reaction Br2 + Se(GeH3)(GeH2OH) → SeBr(GeH3) + GeH2Br(OH) in aqueous solution, 1 M undissociated species in pure water, implicit solvent only by ωB97M-V/C-PCM//B3LYP-D4 (remark: checked against only a few measurements) -> Gibbs energy of reaction at 25 °C -92.6 kJ/mol
the aqueous reaction H2O2 + Sc(OH)2(OScF(OH)(H2O))(H2O) → ScF(OH)(OOH)(H2O) + Sc(OH)3(H2O), undissociated molecules at 1 mol/L in pure water, no explicit solvent by ωB97M-V/SMD//B3LYP-D4 (remark: checked against only a few measurements) -> Gibbs energy of reaction at 25 °C 21.3 kJ/mol, electronic energy of reaction 31.3 kJ/mol
the aqueous reaction H3PO4 + Si(OH)3(OSc(OH)2(H2O)) → Sc(OH)2(OP(O)(OH)2)(H2O) + Si(OH)4, undissociated molecules at 1 mol/L in pure water, no explicit solvent by ωB97M-V/C-PCM//B3LYP-D4 (remark: checked against only a few measurements) -> Gibbs energy of reaction at 25 °C -28.4 kJ/mol
reaction H2O + Ga(OH)2(NHGaF2(H2O))(H2O) → Ga(OH)2(NH2)(H2O) + GaF2(OH)(H2O) in water, 1 M undissociated species in pure water, implicit solvent only by r²SCAN-D4/SMD//B3LYP-D4 (remark: checked against only a few measurements) -> Gibbs energy of reaction at 25 °C -1.1 kJ/mol
the aqueous reaction C2H12O4Si4 (SMILES C[Si]1(C)O[SiH2]O[SiH2]O[SiH2]O1) + HF → SiF(CH3)2(OSiH2OSiH2OSiH2OH), undissociated molecules at 1 mol/L in pure water, no explicit solvent by r²SCAN-D4/SMD//B3LYP-D4 (remark: checked against only a few measurements; the continuum hydrates HF too weakly) -> Gibbs energy of reaction at 25 °C -11.8 kJ/mol
reaction SiH2(NH2)(SiH3) + H2O → SiH2(OH)(NH2) + SiH4 in aqueous solution, 1 M undissociated species in pure water, implicit solvent only by PBE0-D3(BJ)/SMD//B3LYP-D4 (remark: checked against only a few measurements) -> Gibbs energy of reaction at 25 °C -94.5 kJ/mol
reaction in water with H2O2 and Sn(OH)(CH3)2(OSn(OH)2(CH3)) as reactants and Sn(OH)(CH3)2(OOH) and Sn(OH)3(CH3) as products, 1 M undissociated species in pure water, implicit solvent only by ωB97M-V/SMD//B3LYP-D4 (remark: checked against only a few measurements) -> Gibbs energy of reaction at 25 °C -0.1 kJ/mol, electronic energy of reaction 18.4 kJ/mol
reaction in water with HCl and Zr(OH)3(OZrF2(OH)) as reactants and ZrF2Cl(OH) and Zr(OH)4 as products, 1 M undissociated species in pure water, implicit solvent only by ωB97M-V/C-PCM//B3LYP-D4 (remark: checked against only a few measurements) -> Gibbs energy of reaction at 25 °C -22.7 kJ/mol
reaction HBr + Al(OH)2(PH2)(H2O) → PH3 + AlBr(OH)2(H2O) in aqueous solution, 1 M undissociated species in pure water, implicit solvent only by r²SCAN-D4/SMD//B3LYP-D4 (remark: checked against only a few measurements) -> Gibbs energy of reaction at 25 °C -128.1 kJ/mol
Si(CH3)2(OSiH3)(CH2CH2CF3) + H3PO4 = Si(CH3)2(CH2CH2CF3)(OP(O)(OH)2) + SiH3(OH) (aqueous, forward reaction), 1 M undissociated species in pure water, implicit solvent only by DLPNO-CCSD(T)/CBS//B3LYP-D4 plus ωB97M-V/SMD solvation (remark: checked against only a few measurements) -> Gibbs energy of reaction at 25 °C 5.3 kJ/mol
reaction CH3C(O)OOH + SiF3(SiH2PH2) → CH3COOH + SiF3(OSiH2PH2) in aqueous solution, 1 M undissociated species in pure water, implicit solvent only by ωB97M-V/C-PCM//B3LYP-D4 (remark: checked against only a few measurements) -> Gibbs energy of reaction at 25 °C -540.2 kJ/mol
reaction S(O)2(OH)(OOH) + SiH(OH)2(SiH3) → H2SO4 + Si(OH)3(SiH3) in aqueous solution, 1 M undissociated species in pure water, implicit solvent only by ωB97M-V/SMD//B3LYP-D4 (remark: checked against only a few measurements) -> Gibbs energy of reaction at 25 °C -470.8 kJ/mol, electronic energy of reaction -478.5 kJ/mol
reaction HF + Si(OH)3(SiF3) → SiF4 + SiH(OH)3 in aqueous solution, 1 M undissociated species in pure water, implicit solvent only by LC-ωPBE-D3(BJ)/SMD//B3LYP-D4 (remark: checked against only a few measurements; the continuum hydrates HF too weakly) -> Gibbs energy of reaction at 25 °C -130.8 kJ/mol
reaction H2O2 + Al(OH)2(AsH2)(H2O) → H2O + Al(OH)2(OAsH2)(H2O) in aqueous solution, 1 M undissociated species in pure water, implicit solvent only by PBE0-D3(BJ)/SMD//B3LYP-D4 (remark: checked against only a few measurements) -> Gibbs energy of reaction at 25 °C -373.9 kJ/mol
aqueous reaction H2O2 + H16GeOSi9 (SMILES [OH][Ge]12[SiH2][SiH]3[SiH2][SiH]([SiH2][SiH]([SiH2]3)[SiH2]1)[SiH2]2) → H2O + H16GeO2Si9 (SMILES [OH][Ge]12[O][SiH2][SiH]3[SiH2][SiH]([SiH2][SiH]([SiH2]3)[SiH2]1)[SiH2]2), 1 M undissociated species in pure water, implicit solvent only by r²SCAN-D4/SMD//B3LYP-D4 (remark: checked against only a few measurements) -> Gibbs energy of reaction at 25 °C -414.0 kJ/mol
aqueous reaction H14N6Si4 (SMILES N[Si]1(N)N[SiH2]N[SiH2]N[SiH2]N1) + H2O → Si(OH)(NH2)2(NHSiH2NHSiH2NHSiH2NH2), 1 M undissociated species in pure water, implicit solvent only by LC-ωPBE-D3(BJ)/SMD//B3LYP-D4 (remark: checked against only a few measurements) -> Gibbs energy of reaction at 25 °C -16.0 kJ/mol
reaction Si(OH)2(NH2)(OSiH3) + H2O2 → Si(OH)2(NH2)(OOH) + SiH3(OH) in aqueous solution, 1 M undissociated species in pure water, implicit solvent only by LC-ωPBE-D3(BJ)/SMD//B3LYP-D4 (remark: checked against only a few measurements) -> Gibbs energy of reaction at 25 °C 29.9 kJ/mol
reaction in water with H2O and SiF3(OGa(OH)2(H2O)) as reactants and SiF3(OH) and Ga(OH)3(H2O) as products, 1 M undissociated species in pure water, implicit solvent only by r²SCAN-D4/SMD//B3LYP-D4 (remark: checked against only a few measurements) -> Gibbs energy of reaction at 25 °C 20.3 kJ/mol
the aqueous reaction HF + Si(NH2)3(NHSiF3) → SiF4 + Si(NH2)4, undissociated molecules at 1 mol/L in pure water, no explicit solvent by DLPNO-CCSD(T)/CBS//B3LYP-D4 plus ωB97M-V/SMD solvation (remark: checked against only a few measurements; the continuum hydrates HF too weakly) -> Gibbs energy of reaction at 25 °C -35.8 kJ/mol
reaction Br2 + SiH(OSiH3)3 → HBr + SiBr(OSiH3)3 in aqueous solution, 1 M undissociated species in pure water, implicit solvent only by ωB97M-V/SMD//B3LYP-D4 (remark: checked against only a few measurements) -> Gibbs energy of reaction at 25 °C -196.6 kJ/mol, electronic energy of reaction -197.8 kJ/mol
reaction in water with H2O and Zr(OH)3(OZrF2(OH)) as reactants and ZrF2(OH)2 and Zr(OH)4 as products, 1 M undissociated species in pure water, implicit solvent only by LC-ωPBE-D3(BJ)/SMD//B3LYP-D4 (remark: checked against only a few measurements) -> Gibbs energy of reaction at 25 °C 2.8 kJ/mol
reaction HF + Zr(OH)3(OSiF3) → SiF4 + Zr(OH)4 in aqueous solution, 1 M undissociated species in pure water, implicit solvent only by ωB97M-V/C-PCM//B3LYP-D4 (remark: checked against only a few measurements) -> Gibbs energy of reaction at 25 °C 12.9 kJ/mol
reaction H2O2 + Ge(GeH3)3(OGeH3) → Ge(OOH)(GeH3)3 + GeH3(OH) in aqueous solution, 1 M undissociated species in pure water, implicit solvent only by r²SCAN-D4/SMD//B3LYP-D4 (remark: checked against only a few measurements) -> Gibbs energy of reaction at 25 °C -6.2 kJ/mol
the aqueous reaction HBr + AlCl2(SbH2)(H2O) → AlBrCl2(H2O) + SbH3, undissociated molecules at 1 mol/L in pure water, no explicit solvent by DLPNO-CCSD(T)/CBS//B3LYP-D4 plus ωB97M-V/SMD solvation (remark: checked against only a few measurements) -> Gibbs energy of reaction at 25 °C -107.9 kJ/mol
the aqueous reaction NH2OH + SiH(OH)2(GeH3) → SiH(OH)2(ONH2) + GeH4, undissociated molecules at 1 mol/L in pure water, no explicit solvent by ωB97M-V/SMD//B3LYP-D4 (remark: checked against only a few measurements) -> Gibbs energy of reaction at 25 °C -100.0 kJ/mol, electronic energy of reaction -96.2 kJ/mol
aqueous reaction NH2OH + H15FOSi10 (SMILES O[Si]1(F)[SiH]2[SiH2][SiH]3[SiH2][SiH]([SiH2]2)[SiH2][SiH]1[SiH2]3) → H18FNO2Si10 (SMILES NO[Si](O)(F)[SiH]1[SiH2][SiH]2[SiH2][SiH2][SiH2][SiH]([SiH2]2)[SiH2]1), 1 M undissociated species in pure water, implicit solvent only by PBE0-D3(BJ)/SMD//B3LYP-D4 (remark: checked against only a few measurements) -> Gibbs energy of reaction at 25 °C -46.0 kJ/mol
aqueous reaction H3PO4 + Sn(OH)3(OSnF(OH)2) → SnF(OH)2(OP(O)(OH)2) + Sn(OH)4, 1 M undissociated species in pure water, implicit solvent only by LC-ωPBE-D3(BJ)/SMD//B3LYP-D4 (remark: checked against only a few measurements) -> Gibbs energy of reaction at 25 °C -7.0 kJ/mol
reaction H2O2 + Si(OSiH3)3(NHSiH3) → SiH3(NH2) + Si(OOH)(OSiH3)3 in aqueous solution, 1 M undissociated species in pure water, implicit solvent only by LC-ωPBE-D3(BJ)/SMD//B3LYP-D4 (remark: checked against only a few measurements) -> Gibbs energy of reaction at 25 °C -0.9 kJ/mol
reaction HOCl + GeH4 → HCl + GeH3(OH) in aqueous solution, 1 M undissociated species in pure water, implicit solvent only by PBE0-D3(BJ)/SMD//B3LYP-D4 (remark: checked against only a few measurements) -> Gibbs energy of reaction at 25 °C -267.6 kJ/mol
aqueous reaction H10F2N4Si4 (SMILES F[Si]1(F)N[SiH2]N[SiH2]N[SiH2]N1) + H3PO4 → SiF2(OP(O)(OH)2)(NHSiH2NHSiH2NHSiH2NH2), 1 M undissociated species in pure water, implicit solvent only by ωB97M-V/C-PCM//B3LYP-D4 (remark: checked against only a few measurements) -> Gibbs energy of reaction at 25 °C -28.7 kJ/mol
reaction HF + SiH2(OH)2 → SiHF(OH)2 + H2 in aqueous solution, 1 M undissociated species in pure water, implicit solvent only by LC-ωPBE-D3(BJ)/SMD//B3LYP-D4 (remark: checked against only a few measurements; the continuum hydrates HF too weakly) -> Gibbs energy of reaction at 25 °C -122.0 kJ/mol
reaction H2O + Cd(OH)(TeH)(H2O)2 → Cd(OH)2(H2O)2 + TeH2 in aqueous solution, 1 M undissociated species in pure water, implicit solvent only by LC-ωPBE-D3(BJ)/SMD//B3LYP-D4 (remark: checked against only a few measurements) -> Gibbs energy of reaction at 25 °C 100.2 kJ/mol